Q: What does r2SCAN+rVV10 give for a shorted capacitor of polar (Pca21) HfO2 (111) between Ru(0001) electrodes (6 cation planes thick, hcp Ru strained to fit the film, abrupt single-domain model, polarization counted from cubic fluorite, polarized from bottom to top, with one O vacancy just above cation plane 1 from the bottom (by its place in the cubic fluorite), on a site that is threefold in the bulk, one per 45 Å², neutral cell) (remark: not checked against measurements; the vacancy moved to another sort of site, and these values are for that one)?
A: The vacancy formation energy (relative to O2 at 0 K, uncorrected) is 3.88 eV, the number of electrons that the defect gives the bottom electrode's own atoms (Bader) is 0.87 and the number of electrons that the defect gives the top electrode's own atoms (Bader) is 0.01.

Task: estimate the r2SCAN+rVV10 result for the short-circuited Ir/o-Hf₀.₅Zr₀.₅O₂/Ir heterostructure (polar Pca2_1 phase, all layers (111)-oriented) (6 cation planes thick, ordered alloy, fcc Ir strained to fit the film, abrupt single-domain model, polarization counted from cubic fluorite, polarized from bottom to top, with one O vacancy just above cation plane 4 from the bottom (by its place in the cubic fluorite), on a site that is fourfold in the bulk, one per 45 Å², neutral cell) (remark: not checked against measurements).
Answer: vacancy formation energy (relative to O2 at 0 K, uncorrected) 6.43 eV, number of electrons that the defect gives the bottom electrode's own atoms (Bader) 0.09 and number of electrons that the defect gives the top electrode's own atoms (Bader) 0.15

Q: What does RPBE on r2SCAN+rVV10 geometries give for a wurtzite Al₀.₆₇Sc₀.₃₃N(0001) thin-film capacitor with its top and bottom Al(111) electrodes shorted together (8 cation planes thick, ordered alloy with zigzag chains of the rarer cation, fcc Al strained to fit the film, abrupt single-domain model, polarized from bottom to top, with one N vacancy in the outermost layer at the top interface, one per 55 Å², neutral cell) (remark: not checked against measurements; an electrode reconstructed)?
A: The vacancy formation energy (relative to N2 at 0 K, uncorrected) is 3.02 eV.

Task: estimate the PBEsol with a finer k-mesh on r2SCAN+rVV10 geometries result for a shorted capacitor of polar (Pca21) Hf0.5Zr0.5O2 (111) between Pt(111) electrodes (6 cation planes thick, ordered alloy, fcc Pt strained to fit the film, abrupt single-domain model, polarization counted from cubic fluorite, polarized from bottom to top, with one O vacancy just above cation plane 4 from the bottom (by its place in the cubic fluorite), on a site that is fourfold in the bulk, one per 45 Å², neutral cell) (remark: not checked against measurements; an electrode reconstructed; includes a change in the film far from the defect).
Answer: vacancy formation energy (relative to O2 at 0 K, uncorrected) 5.71 eV